First-principles data

Formula  Space group  Method  Remark  Alloy formation enthalpy from the R-3m parent compounds GeI$_{2}$ and CdI$_{2}$ [meV per atom]
Cd$_{3}$GeI$_{8}$  R-3m, no. 166  HSE  doubtful: it includes the strain energy of another functional's geometry  5.825